Computed values

Task: estimate the DD-PBE0 on HSE06 geometries result for the Ptᵢ defect in gallium mononitride (charge +1, spin 1/2, about C1 symmetry, nucleus: Ga with 4 N at 1.92 to 1.98 Å and 1 Pt at 2.65 Å, 2.65 Å from the atom with the most spin) (remark: the isotropic part lacks core polarization).
Answer: isotropic ⁶⁹Ga hyperfine coupling a -20.4 MHz and axial ⁶⁹Ga hyperfine coupling b (A∥ = a + 2b) 0.53 MHz

Q: What does PBEsol on HSE06 geometries give for a Zr_Ga-Ca_Ga pair in beta-gallium sesquioxide (charge +1, spin 1/2, on the Ga site with 6 O at a mean 2.00 Å and the Ga site with 6 O at a mean 2.00 Å, about C1 symmetry, nucleus: Ga with 6 O at 1.93 to 2.07 Å, 2.07 Å from the atom with the most spin) (remark: the isotropic part lacks core polarization)?
A: The isotropic ⁶⁹Ga hyperfine coupling a is -36.6 MHz and the axial ⁶⁹Ga hyperfine coupling b (A∥ = a + 2b) is -0.34 MHz.